1. Cu$_{4}$MnTe$_{4}$ [I$\bar{4}$2m, #121]: r2SCAN volume 23.4 Å³ per atom
2. TaV$_{2}$Co$_{3}$Sb$_{3}$ [Imm2, #44]: PBE formation energy -0.19 eV per atom
3. SrB$_{2}$C$_{4}$ [Cmcm, #63]: r2SCAN density 3.03 g/cm³, cohesive energy 6.68 eV/atom, states at Fermi level 0.01 per eV per atom
4. Tl$_{2}$Mn$_{3}$Br$_{8}$ [R$\bar{3}$m, #166]: r2SCAN+U+rVV10 net magnetic moment 0.00 μB per atom
5. LiNbB$_{4}$ [P6/mmm, #191]: r2SCAN volume 9.3 Å³ per atom
6. Sr$_{2}$InTaO$_{6}$ [C2, #5]: r2SCAN density 6.97 g/cm³, cohesive energy 6.04 eV/atom
7. Ho$_{3}$Ru$_{7}$B$_{2}$ [R$\bar{3}$m, #166]: PBE volume 15.5 Å³ per atom
8. potassium hypochromate [Pnma, #62]: r2SCAN+U volume 17.0 Å³ per atom
9. Rb$_{2}$KLuBr$_{6}$ [P2$_{1}$/c, #14]: HSE06 calculated least direct gap 5.59 eV
10. YFe3Rh2 [P6/mmm]: PBE volume 15.7 Å³ per atom
11. CrVF$_{4}$ [C2/m, #12], transition: Néel: r2SCAN+rVV10 fit to orders Curie-Weiss temperature by the fit to orders 12 K, magnon bandwidth by the fit to orders 9 meV, magnon speed by the fit to orders 1.2 km/s
12. BeMnGeTe4 [I-4]: r2SCAN+rVV10 shear modulus 18 GPa, Young's modulus 45 GPa
13. ReMn3 [Pm-3n], no spin: PBE formation energy 0.13 eV per atom
14. Rb$_{2}$AuBr [Fm$\bar{3}$m, #225]: r2SCAN+rVV10 formation energy -1.09 eV per atom
15. Ce3Sc4O12 [R3]: r2SCAN formation energy -3.69 eV per atom
16. NaFeN$_{2}$ [I$\bar{4}$2d, #122]: r2SCAN density 3.61 g/cm³, cohesive energy 3.84 eV/atom, states at Fermi level 0.336 per eV per atom
17. Mg$_{2}$V$_{2}$O$_{5}$ [C2/m, #12]: r2SCAN+rVV10 volume 9.8 Å³ per atom
18. FeCo$_{2}$ [I4/mmm, #139]: r2SCAN net magnetic moment 2.19 μB per atom
19. LiCr$_{2}$O$_{4}$ [P2$_{1}$/c, #14], double counting: following, kelvin: 600: PBEsol+DMFT at 600 K magnetic ions' share of the states at the poorer edge of the gap by DMFT, taken as 0 if there is no gap or a wide band sets it 0.0 %, mean lasting moment of the Cr atoms by DMFT 2.4 μB
20. MgB7 [Imma]: r2SCAN net magnetic moment 0.00 μB per atom
21. SrCoIO$_{6}$ [P312, #149]: r2SCAN formation energy -1.41 eV per atom
22. BaCa$_{2}$Br$_{6}$ [P$\bar{3}$1m, #162]: PBE density 3.40 g/cm³, energy above competing phases 21 meV/atom, cohesive energy 3.67 eV/atom
23. PtSnBr$_{6}$ [R$\bar{3}$, #148]: HSE06 calculated band gap 1.19 eV
24. YZnAsTe [P3m1, #156]: HSE06 with spin-orbit coupling excess of the least direct gap over the band gap by HSE06 with spin-orbit coupling 0.51 eV, narrowing of HSE06's band gap by spin-orbit coupling 0.25 eV